Task: estimate the r²SCAN result for ZrSnO4 (space group I41/a) (remark: doubtful: it includes the strain energy of another functional's geometry).
Answer: formation energy per atom -2.79 eV atom⁻¹